Compound & Symmetry & System & Functional & Remark & Result \\
\hline
aqueous conversion of [Sr(NH2OH)(OH)(H2O)6]⁺ (dodecahedral, singlet, ligand bound by 1 amine N, protonated at O on N) to [Sr(NH2O)(H2O)7]⁺ (dodecahedral, singlet, ligand bound by 1 O on N) & - & balanced by liquid water; ligand, in any protonation state: hydroxylamine & r2SCAN-D4/SMD//B3LYP-D4 with no outer waters & not checked against measurements & standard free energy change ΔG° at 25 °C 6.0 kJ/mol \\
AB-type thermal ALD of Mo on Mo(111) (A = Mo(CH2CHCH2)Cp(CO)2, B = H2O) & - & doses: 10 Pa for 2 s then 100 Pa for 10 s, with 5 s purges & a mean-field microkinetic model on rev-vdW-DF2 (worse than guessing on published processes) & this model missed its lab check; the precursor already loosens a ligand as it lands; the model has no sink for the precursor's carbon, so any that stays limits growth; no sign that the precursor is stable; saturation is unsure, as dense layers rebuild the surface; rests on which adsorbates are assumed to crowd each other; the precursor may go on decomposing, so the real window may end far lower; the film may be impure & atomic layer deposition window, upper temperature (scanned 50–400 °C) 400 °C \\
amorphous In-Ga oxide (In:Ga = 1:5) & - & In atom (bonded to 6 O; 2.92 Å from the defect) at interstitial H (charge +1; as a hydroxyl; nearest metals Ga at 2.5 Å, Ga at 2.6 Å, In at 2.8 Å, Ga at 2.8 Å and In at 2.9 Å) & r²SCAN & not checked against measurements; a learned potential made the glass; without the cell's charged background, about 0.2 eV higher per unit of positive charge; with the core hole its sign may differ & initial-state ΔBE(In 1s) vs. the In mean in the defect-free film -0.12 eV; In 1s BE shift (initial state only, same atom, defective minus pristine) 0.32 eV \\
hexagonal La2O3 & P-3m1 & F on O's site, on the O site with 6 La neighbours at a mean 2.73 Å, net spin 1 μB at charge 0 and 0 μB at charge -1, in a metastable form at charge -1 & DD-r2SCAN & the host also self-traps holes; such values missed their lab check & vertical luminescence energy for valence-band hole capture, initial defect charge -1 4.86 eV \\
added argon atom in amorphous Ti35Al15N50 & - & average over simulation cells, without tunneling correction & r2SCAN + harmonic transition-state theory & not checked against measurements; a site's energy may be too low, if the glass itself settled; a cell of the glass isn't fully settled; the settled glass's own saddles weren't calculated, which makes the barrier unsure; a most stable site has a host atom moved to another place, and a lower one may have been missed; an unconverged hop may be higher; the glass itself settled at a site, which makes this unsure; mostly host atoms move at a saddle, so the prefactor is poor; for H in metallic glasses such barriers are mostly above the measured ones; a learned potential made the glass; may be off by several orders of magnitude & lg(D/(m²·s⁻¹)) at 25 °C -90.4; lg(D/(m²·s⁻¹)) at 100 °C -73.6; lg(D/(m²·s⁻¹)) at 400 °C -44.0 \\
GaN (gallium mononitride) & - & complex of substitutional Zn on the Ga site and substitutional Zn on the Ga site (ZnGa–ZnGa), charge 0, spin 1, about Cs symmetry, nucleus: Ga with 4 N at 1.92 to 1.96 Å, 3.83 Å from the atom with the most spin & DD-PBE0 on HSE06 geometries & probably depends on the cell's size; the isotropic part lacks core polarization & ⁶⁹Ga isotropic hyperfine coupling -35.1 MHz; Ga-69 dipolar hyperfine constant A_dip (A∥ = A_iso + 2A_dip) 0.81 MHz \\
an N vacancy near the interface of SiO2 on the polar faces of GaN & - & 3.2 Å into the GaN from interface 2, the N face, (000-1), of GaN against SiO2, at a site bonded to 4 Ga & HSE & one site in one model; not converged with the cell's size; this method missed its lab check & (+3/+1) charge transition level above the VBM of GaN 0.87 eV; energy from the +3/+1 defect transition level up to the GaN CBM 2.35 eV; thermodynamic transition level ε(+3/+1) relative to the valence band maximum of amorphous SiO2 1.93 eV; trap depth below the conduction band of amorphous SiO2, +3/+1 transition 5.54 eV \\
amorphous gallium zinc oxide with an atomic Ga:Zn ratio of 1:5 & - & metal atom (of those within 4 Å) whose 1s level changes most at interstitial H (charge +1) & LAK ΔSCF on r2SCAN geometries & not checked against measurements; a learned potential made the glass; some sites include a lasting rearrangement of the glass & intersite spread in the chemical shift of the Ga 2p photoelectron binding energy (1σ, restricted to the 6 sites where that atom is Ga) 0.35 eV; intersite spread in the chemical shift of the Zn 2p photoelectron binding energy (1σ, restricted to the 22 sites where that atom is Zn) 0.38 eV \\
CaNiIn4 & Cmcm & - & GGA-PBEsol & not checked against measurements & λep 0.294; electron–phonon transport coupling parameter λtr for current along a 0.280; b-axis transport EPC constant 0.301; transport electron-phonon coupling constant λtr along c 0.300; logarithmically averaged phonon energy ħω_log 10.7 meV \\
m-hafnium(IV) oxide & - & complex of substitutional F on the O site and substitutional Ba on the Hf site (FO–BaHf), at the O site with 3 Hf neighbors (average distance 2.08 Å), spin moment 1 μB in the +2 charge state and 0 μB in the +1 charge state & DD-r2SCAN & such values missed their lab check & effective phonon frequency ħΩ for charge state +2 in the +2/+1 configuration coordinate diagram 25 meV; relaxation energy in charge state +1, from the equilibrium geometry of charge state +2 1.55 eV; Huang–Rhys S of the final charge state +1 after a vertical transition at the geometry of charge state +2 48; effective phonon frequency ħΩ for charge state +1 in the +2/+1 configuration coordinate diagram 29 meV; photoluminescence linewidth at 0 K for recombination of a conduction-band electron with the defect in charge state +2 0.58 eV \\
tetragonal (P42/nmc) Hf0.5Zr0.5O2 with Sc on 6.25% of the cation sites and Cl on 3.12% of the anion sites & - & stress-free, one quasi-random Hf15Zr15Sc2O62Cl2 cell & r2SCAN+rVV10 & this method missed its lab check; the tetragonal cell is distorted, and is tetragonal only on average & total energy relative to the ferroelectric orthorhombic phase (Pca21) 44.4 meV per formula unit \\
α-cristobalite SiO2(101) with 4.9 single silanols per nm² & - & band of the antisymmetric C-H stretch of CH3 bonded to N (the lower in wavenumber of 2 such; 5 modes per cell) at the reacting site after the step O-SiMe3* + ZrCp(NMe2)3 → O-Zr(C5H5)(NMe2)2* + SiMe3(NMe2) (earlier: SiMe3(NMe2) binds at O-H and loses NMe2 as HNMe2), 1.6 nm² cell & r2SCAN+rVV10 & the product may have lower forms & mean length of the bonds involved in the stretch 1.100 Å; k∥ (Cartesian, interatomic, along the bond) 27.8 eV/Å² \\
a 3-atom In cluster on Ir(111) & - & lowest form found, unreacted with the surface & GGA-PBEsol & the same calculation in r2SCAN+rVV10 missed its lab check & energy gain per atom on clustering of isolated adatoms (positive if clustering is favourable) 0.08 eV; binding energy of one atom to the rest of the adsorbed cluster, relative to an isolated adatom (positive if bound) 0.18 eV; binding energy per atom relative to free atoms (positive = bound) 3.67 eV \\
otherwise H-terminated Si(110) & - & band of the antisymmetric C-H stretch of CH3 bonded to Ge (2 modes per cell) at the reacting site before the step CH3* + H* → CH4(g) (at two bonded surface atoms (Ge-CH3 and Ge-H)), slab model with a cell area of 1.3 nm² & rev-vdW-DF2 & not checked against measurements & absolute IR intensity A per cell (E-field perpendicular to the surface) 0.3 km/mol \\
Si2N2O (disilicon dinitride oxide) & - & primary N recoil, sinoite, lattice axes ordered c < b < a, site with 3 bonds to Si, 200-atom cell, 0 K, primary knock-on directed roughly 3° off [-100], 76° from the nearest bond direction, line passing 0.2 Å from the N atom 3.9 Å ahead, single MD trajectory, recoil energy 18.8 eV & r2SCAN molecular dynamics & - & final N_vac(N) 1; final N_vac(O) 0.00; final N_vac(Si) 0.00; number of displaced atoms remaining (interstitial, off-site or antisite) 3; number of same-species replacements 0.00; distance between the initial and final positions of the primary knock-on atom (PKA) 2.6 Å \\
product complex of the gas-phase protolysis Ta((CH3)3CN)(N(CH3)2)3 + H2O2 → Ta((CH3)3CN)(N(CH3)2)2(OOH) + HN(CH3)2 & - & in the singlet electronic state & ωB97X-D3(BJ) & - & H-N bond distance (bond that forms during the reaction) 1.02 Å; MBO of the H–N bond that forms in the reaction 0.95 \\
InGaZnO4 (amorphous, low density, 4.75 g/cm³) & - & O atom (bonded to 2 In and 1 Zn; 2.97 Å from the defect) at an O vacancy (charge 0; the missing O was bonded to 2 In and 1 Ga; nearest metals Ga at 1.4 Å, In at 2.0 Å, In at 2.0 Å, Ga at 3.1 Å and Zn at 3.1 Å) & r²SCAN & not checked against measurements; a learned potential made the glass; with the core hole its sign may differ & initial-state ΔBE(O 1s) vs. the O mean in the defect-free film -0.44 eV; O 1s BE shift (initial state only, same atom, defective minus pristine) 0.14 eV \\
the reaction Al(CH3)2* + CuI* → Al(CH3)2I* + Cu* on Al/Cu-terminated θ-CuAl2(101) & - & - & RPBE//rev-vdW-DF2 & this method puts whole depositions too far uphill; an adsorbate has partly split & surface reaction energy ΔE, each adsorbate in its own cell 0.11 eV \\
non-crystalline In–Ga–Zn oxide with [In]:[Ga]:[Zn] = 1:4:1 & - & Ga atom (with a share of the trapped electrons; neighbours O at 1.96, 2.01 and 2.03 Å; nearest metal Ga at 3.11 Å; 1.55 Å from the defect) at an O vacancy (charge 0; the missing O was bonded to 1 In and 3 Ga; nearest metals Ga at 1.5 Å, Ga at 2.0 Å, Ga at 2.4 Å, In at 2.5 Å and Ga at 3.2 Å) & r²SCAN & such values missed their lab check; a learned potential made the glass & ⁷¹Ga C_Q -28.3 MHz; quadrupolar asymmetry 0.58 \\
monoclinic zirconium(IV) oxide & #14 & complex of substitutional Sr on the Zr site and substitutional C on the O site (SrZr–CO), charge +1, spin 1/2, on the O site with 3 Zr at a mean 2.09 Å, about C1 symmetry, nucleus: Zr with 7 O at 2.02 to 2.42 Å and 1 C at 2.77 Å, 2.77 Å from the atom with the most spin & DD-PBE0 on HSE06 geometries & this charge is never the stable one & quadrupole interaction constant eQV_zz/h for zirconium-91 -37.8 MHz; integrated spin magnetization in the atom's Voronoi volume 0.034 electrons \\
stibnite diantimony trisulfide & #62 & substitutional Y on the Sb site (YSb), Wyckoff position 4c, coordinated by 5 S at an average distance of 2.70 Å & r2SCAN+rVV10 with HSE06 band edges & a lower state may be missing; a further charge may be stable & most positive thermodynamically stable charge state 2 e; minimum stable charge q_min -2 e \\
XeF2 on the unpassivated (10-10) face of wurtzite ZnO & - & molecularly adsorbed at 0.75 per nm² & r2SCAN+rVV10 & at best metastable, as a reacted form is lower in r2SCAN+rVV10 & distortion energy of the surface on adsorption 0.12 eV; distortion energy of the adsorbate, E_dist,ads 0.07 eV; interaction energy of adsorbate and substrate frozen in their adsorbed geometries -1.07 eV; ΔEc,nl on adsorption (nonlocal dispersion term) -0.23 eV; zero-point energy change upon adsorption (ΔZPE) 0.01 eV; harmonic wavenumber of the highest-frequency adsorbate mode 536 1/cm \\
Rh(100) surface reaction cyclo[CH2CH2CHCHCH]* → HCp* + H* (HCp = cyclopentadiene) & - & - & optB88-vdW//rev-vdW-DF2 & not checked against measurements & surface reaction energy ΔE, each adsorbate in its own cell -0.44 eV \\
the reaction Mo(N(CH3)2)4* → Mo(CH3NCH2)(N(CH3)2)3* + H* on Si-terminated tetragonal MoSi2(112) precovered with 19.4 Mo per nm² & - & 1.65 nm² cell & harmonic transition-state theory on optB88-vdW//rev-vdW-DF2 & the same calculation in rev-vdW-DF2 missed its lab check on clean surfaces' barriers; may be too fast, as any rise to the separated fragments isn't counted & log10(kf/s⁻¹) at 200 °C 10.3; log10(kf/s⁻¹) at 300 °C 10.8; log10(kf/s⁻¹) at 400 °C 11.2; log10 of the reaction probability per incident gas molecule at 300 °C 0.0 \\
surface reaction Al(C2H5)3I* → Al(C2H5)2I* + C2H5* on η2 CuAl(001) (Al/Cu termination, b < c < a setting) & - & - & harmonic transition-state theory on optB88-vdW//rev-vdW-DF2 & the same calculation in rev-vdW-DF2 missed its lab check on barriers & log10(kf/s⁻¹) at 200 °C 9.6; log10(kf/s⁻¹) at 300 °C 10.3; log10(kf/s⁻¹) at 400 °C 10.7; log10 of the reverse rate constant in s⁻¹ at 300 °C, per site at unit coverages 3.4 \\
non-crystalline In–Ga–Zn oxide with [In]:[Ga]:[Zn] = 2:1:3 & - & Zn atom (with a share of the trapped electrons; neighbours O at 2.01, 2.05 and 2.17 Å; nearest metal In at 2.77 Å; 4.71 Å from the defect) at interstitial H (charge -1; as a hydroxyl; nearest metals Zn at 2.2 Å, In at 2.4 Å, In at 2.6 Å, Zn at 2.7 Å and Zn at 2.8 Å) & HSE06 on r2SCAN geometries & such values missed their lab check; a learned potential made the glass; it may ionize in a larger cell; metals trap two of the electrons, and in HSE06 such forms are almost never as stable as charge +1 & ⁶⁷Zn C_Q 12.9 MHz; quadrupolar asymmetry 0.81 \\
Ag-substituted m-phase ZrO2 (P21/c) with an Ag cation fraction of 6.25% and a compensating O-vacancy fraction of 4.69% & - & unstressed, disorder represented by a single Zr30Ag2O61 quasirandom cell & HSE06 on r2SCAN+rVV10 geometries & not checked against measurements & computed band gap (counting any defect levels) 3.8 eV \\
amorphous indium gallium oxide with an atomic In:Ga ratio of 1:1 & - & Ga atom (bonded to 6 O; 3.74 Å from the defect) at an O vacancy with one H 3.2 Å away (charge -1; as H on metal; the missing O was bonded to 3 In and 1 Ga; the metals nearest to the vacant site are Ga at 1.7 Å, In at 1.8 Å, In at 2.5 Å, Ga at 3.6 Å and Ga at 3.7 Å) & r²SCAN & such values missed their lab check; a learned potential made the glass; metals trap two of the electrons, and in HSE06 such forms are almost never as stable as charge +1 & ⁷¹Ga C_Q -14.6 MHz; quadrupolar asymmetry 0.46 \\
silicon dangling bond with two O back-bonds and one Si back-bond near the SiO2/Si(111) interface & - & 1.4 Å into the amorphous SiO2 from interface 1, total charge -1, reaction: Si-H + H in a bond of the channel → bare Si + H2 & HISS & one path at one site in one model; the bonds that change differ from those named; a lower spin state wasn't relaxed; the same calculation in HSE06 missed its lab check & energy of the initial state relative to the neutral dangling bond alone, H2 in the gas and an electron at the conduction edge of Si -0.79 eV; energy of the transition state relative to the neutral dangling bond alone, H2 in the gas and an electron at the conduction edge of Si 1.15 eV; energy of the final state relative to the neutral dangling bond alone, H2 in the gas and an electron at the conduction edge of Si 0.74 eV \\
gas-phase dissociative ionization e⁻ + Co(vtms)(CO)(NO) → Co(vtms)(NO)⁺ + CO + 2 e⁻ & - & vtms: vinyltrimethylsilane & r2SCAN-D4//ωB97X-D3(BJ) & not checked against measurements; a ground state's spin is unsure & 0 K thermochemical limit for the reaction 8.46 eV \\
Ni(CO)4* dissociation to Ni(CO)3* and CO* on the Si-terminated NiSi2(111) surface at a precoverage of 5.2 H nm⁻² & - & periodic surface cell of 1.15 square nanometres & harmonic transition-state theory on optB88-vdW//rev-vdW-DF2 & the same calculation in rev-vdW-DF2 missed its lab check on clean surfaces' barriers; an adsorbed state may be short-lived; may be too fast, as any rise to the separated fragments isn't counted & log10(kf/s⁻¹) at 200 °C 7.0; log10(kf/s⁻¹) at 300 °C 7.8; log10(kf/s⁻¹) at 400 °C 8.4 \\
Y3Al5O12 garnet & - & Pd at an interstitial site (Pd_i) & HSE & a lower state may be missing; less sure for a partly filled d or f shell; the carriers may be the host's own; a charge may not be stable; the host's gap may be too narrow; this method missed its lab check & (4+/3+) level relative to the valence band maximum 0.49 eV; (4+/3+) level's depth below the conduction band minimum 5.80 eV \\